DFT results

With r²SCAN, we obtain for ScSrO2 [C2/c] a density of 3.68 g/cc, an energy above the lowest-energy combination of other phases of 45 meV atom⁻¹, a cohesive energy of 6.02 eV/atom and a total density of states (TDOS) at EF of 0.08 per eV per atom.
With PBEsol+DMFT at 600 K with a fixed double counting, we obtain for Ti2Mn3Fe [P63/mmc] (double counting: fixed, bands: pbesol, kelvin: 600) a magnetic-ion contribution to the states at the poorer edge of the DMFT gap (0 if there is no gap or a wide band sets it) of 0.00 %.
Calculations on CuAuO4Se [P-1] with r2SCAN+rVV10 yield a density of 6.83 g/cc and a cohesive energy of 3.72 eV/atom.
With r²SCAN, we obtain for skutterudite-type FeAs3 a formation energy per atom of -0.08 eV/atom.